DFT-HSE06 run on monoclinic Ag2LuGaSe2Te2 (space group C2) finished: heat of formation = -0.75 eV/atom
PET-OMat-S (machine-learned potential) run on monoclinic Ga4B2N4AsP (space group Cm) finished: heat of formation = -0.34 eV/atom
r2SCAN+SOC run on rhombohedral Pb5SSe3Te (space group R3m) (remark: doubtful: it includes the strain energy of another functional's geometry) finished: heat of formation = -0.53 eV/atom
rSCAN run on orthorhombic yttrium hafnium zirconium phosphide Y4HfZrP6 (space group Cmmm) (remark: doubtful: it includes the strain energy of another functional's geometry) finished: heat of formation = -1.72 eV/atom
DFT-r2SCAN run on cubic LiAsF6 (space group Fm-3m) finished: heat of formation = -2.57 eV/atom
r2SCAN+D3(BJ) run on monoclinic Cu2Ga2Se3Te (space group C2) (remark: doubtful: it includes the strain energy of another functional's geometry) finished: heat of formation = -0.49 eV/atom
DFT-r2SCAN run on tetragonal Au3Cu intermetallic (space group P4/mmm) finished: heat of formation = -0.04 eV/atom; vs experimental value: Au3Cu (phase not stated): formation enthalpy = -16.1 kJ/mol (298 K)
DFT-HSE06 run on orthorhombic Ti2Pb intermetallic (space group Cmcm) (remark: doubtful: it relaxed to a cell whose proportions differ from the given one's by over 8%) finished: heat of formation = -0.07 eV/atom
DFT-HSE06 run on MgGd3O (space group R-3m) finished: heat of formation = -1.14 eV/atom
AM05 run on monoclinic lithium yttrium ruthenium oxide LiY2RuO6 (space group P21/c) (remark: not the ground state; doubtful: it includes the strain energy of another functional's geometry) finished: heat of formation = -2.43 eV/atom
PET-OMAD-S (machine-learned potential) run on cubic HfAg2In intermetallic (space group Fm-3m) finished: heat of formation = -0.09 eV/atom
BEEF-vdW run on LaGaOSeS (space group P21/m) finished: heat of formation = -1.89 eV/atom
DFT-PBEsol run on hexagonal hafnium zirconium vanadium nitride HfZrVN3 (space group P-6m2) finished: heat of formation = -1.51 eV/atom
MACE-MPA-0 (machine-learned potential) run on cubic V2MoFe intermetallic (space group F-43m) finished: heat of formation = 0.00 eV/atom
DFT-HSE06 run on monoclinic palladium platinum telluride PdPt3Te4 (space group C2/m) finished: heat of formation = -0.34 eV/atom
DFT (LDA) run on orthorhombic CuBSSe (space group I212121) (remark: doubtful: it includes the strain energy of another functional's geometry) finished: heat of formation = -0.30 eV/atom
DFT-r2SCAN run on cubic Na3AsS4 (space group I-43m) finished: heat of formation = -0.94 eV/atom
DFT (LDA) run on orthorhombic Cs2Rb2K3NaS4 (space group Fmm2) finished: heat of formation = -1.30 eV/atom
optB86b-vdW run on tetragonal lanthanum scandium silicide LaScSi (space group P4/nmm) finished: heat of formation = -0.63 eV/atom
BEEF-vdW run on BaMnAs (space group P4/nmm) finished: heat of formation = -0.54 eV/atom
r2SCAN-L run on tetragonal cadmium magnesium zinc telluride CdMgZn2Te4 (space group I-4) (remark: doubtful: it includes the strain energy of another functional's geometry) finished: heat of formation = -0.65 eV/atom
DFT-PBEsol run on orthorhombic zirconium tungsten silicide Zr3WSi2 (space group Fmm2) finished: heat of formation = -0.66 eV/atom
PBEsol+D3(BJ) run on BaIn2 (space group Fd-3m) finished: heat of formation = -0.55 eV/atom
DFT-r2SCAN run on rhombohedral In4P3N (space group R3m) finished: heat of formation = -0.17 eV/atom